Task: estimate the BEEF-vdW result for AgLiSe (space group P6₃/mmc).
Answer: heat of formation -0.53 eV per atom

Task: estimate the DFT-r2SCAN result for akimotoite (MgO₃Si).
Answer: heat of formation -3.01 eV per atom
In the lab, MgO3Si (R-3) shows a formation enthalpy of -1486.6 kJ/mol, or -3.0815 eV/atom (ilmenite, 298.15 K).